Simulation summary

Si, interstitial rhenium (Re_i), charge -1, spin 1, about Td symmetry, nucleus: Si with 4 Si at 2.35 to 2.36 Å, 5.94 Å from the atom with the most spin, mean of 12 alike
functional: r2SCAN on HSE06 geometries
remark: sensitive to the k-mesh; the isotropic part lacks core polarization
A_iso(²⁹Si): -8.23 MHz
anisotropic part b of the silicon-29 hyperfine interaction (where A∥ = a + 2b): -0.43 MHz

4H-SiC, carbon-site fluorine (FC), 4H polytype, charge +2, spin 1/2, on the quasi-cubic site of C, about Cs symmetry, nucleus: Si with 4 C at 1.88 to 1.92 Å, 2.9 Å from the atom with the most spin, mean of 2 alike
functional: DD-PBE0 on HSE06 geometries
remark: this charge is never the stable one; the isotropic part lacks core polarization
A_iso(²⁹Si): -16.5 MHz
anisotropic part b of the silicon-29 hyperfine interaction (where A∥ = a + 2b): -0.75 MHz

beta-Si3N4 (P63/m), hydrogen–boron complex (H_i–B_Si), charge -1, spin 1/2, about C1 symmetry, nucleus: Si with 4 N at 1.73 to 1.76 Å, 2.57 Å from the atom with the most spin
functional: r2SCAN on HSE06 geometries
remark: this charge is never the stable one; the isotropic part lacks core polarization
A_iso(²⁹Si): -3.86 MHz
anisotropic part b of the silicon-29 hyperfine interaction (where A∥ = a + 2b): -0.41 MHz

alpha-quartz SiO2, silicon-site platinum (PtSi), charge 0, spin 1, about C2 symmetry, nucleus: Si with 4 O at 1.61 to 1.63 Å, 3.17 Å from the atom with the most spin, mean of 2 alike
functional: DD-PBE0 on HSE06 geometries
remark: the isotropic part lacks core polarization
A_iso(²⁹Si): 6.02 MHz
anisotropic part b of the silicon-29 hyperfine interaction (where A∥ = a + 2b): -0.31 MHz

zircon-type HfSiO4, antisite silicon on the hafnium sublattice (SiHf), charge +1, spin 1/2, about C1 symmetry, nucleus: Si with 5 O at 1.74 to 1.87 Å and 1 Si at 2.54 Å, part of the defect, 3.05 Å from the atom with the most spin
functional: DFT-HSE06
remark: a lower, rearranged state exists; the isotropic part lacks core polarization
A_iso(²⁹Si): 0.75 MHz
anisotropic part b of the silicon-29 hyperfine interaction (where A∥ = a + 2b): -0.39 MHz